Computed values

N impurity in a Σ3 [11̄0](112) symmetric tilt boundary of FCC Cu, interstitial solute, 6.39×10¹⁴ atoms/cm² by r2SCAN + Landauer transport (remark: this method missed its lab check on pure metals' clean boundaries; the solute changed the boundary's structure; may not be converged) → solute-induced increase in specific grain boundary resistance 0.709 fΩ m², resistance–area product (RA) 0.814 fΩ m², 1 − T̄ (T̄ = mean electron transmission probability) 47.9 %, Landauer conductance per unit cross-sectional area 0.5882 ×10¹⁵ S/m²
Mo solute at the (101̄1)[12̄10] STGB in hcp Ru, occupying Ru lattice sites, 7.6 solutes per nm² by r2SCAN + Landauer transport (remark: this method missed its lab check on pure metals' clean boundaries; may not be converged) → solute-induced increase in specific grain boundary resistance 0.159 fΩ m², resistance–area product (RA) 0.444 fΩ m², 1 − T̄ (T̄ = mean electron transmission probability) 41.9 %, Landauer conductance per unit cross-sectional area 0.9442 ×10¹⁵ S/m²
Ru at the Σ9 (221)[1-10] symmetric tilt grain boundary in bcc Mo, substituting for Mo, 3.36 solute atoms per nm² by r2SCAN + Landauer transport (remark: this method missed its lab check on pure metals' clean boundaries; may not be converged) → solute-induced increase in specific grain boundary resistance 0.021 fΩ m², resistance–area product (RA) 0.914 fΩ m², 1 − T̄ (T̄ = mean electron transmission probability) 52.3 %, Landauer conductance per unit cross-sectional area 0.5716 ×10¹⁵ S/m²
interstitial B at the (112)[1-10] symmetric tilt grain boundary in C11b MoSi2, 1.22 at/nm² of solute by r2SCAN + Landauer transport (remark: this method missed its lab check on pure metals' clean boundaries; may not be converged; sensitive to the cell, as the crystal has few channels) → solute-induced increase in specific grain boundary resistance -0.9 fΩ m², resistance–area product (RA) 13.9 fΩ m², 1 − T̄ (T̄ = mean electron transmission probability) 64.4 %, Landauer conductance per unit cross-sectional area 0.04628 ×10¹⁵ S/m²